Simulation summary

We ran LDA on Ag₂SnSb in Fm3̄m and found that its enthalpy of formation is 0.14 eV atom⁻¹.

When Pt3MoSe2Te6 in P3m1 is calculated with SCAN (remark: doubtful: it includes the strain energy of another functional's geometry), the enthalpy of formation is -0.15 eV atom⁻¹.

When CaInAlF₆ in P312 is calculated with WC, the enthalpy of formation is -3.19 eV atom⁻¹.

When NaAsTe2 in R3m is calculated with PBEsol+D3(BJ), the enthalpy of formation is -0.35 eV atom⁻¹.

When TaNbCu₃Al₃ in P4mm is calculated with r2SCAN+SOC, the enthalpy of formation is -0.07 eV atom⁻¹.

We ran HSE06 on In₃PSb₂ in P3m1 (remark: doubtful: it includes the strain energy of another functional's geometry) and found that its enthalpy of formation is -0.20 eV atom⁻¹.

When Be₃CdS₃Se in R3m is calculated with BEEF-vdW, the enthalpy of formation is -0.80 eV atom⁻¹.

When Ti3N4 in Pnma is calculated with PBEsol, the enthalpy of formation is -1.49 eV atom⁻¹.